DFT results

* tetragonal As2O5, CB electrons: r2SCAN + spin-orbit coupling max. power factor/τ (T = 300 K) 2.6 ×10¹⁰ W/(m K² s), max. power factor/τ (T = 600 K) 7.1 ×10¹⁰ W/(m K² s), max. power factor/τ (T = 900 K) 13 ×10¹⁰ W/(m K² s)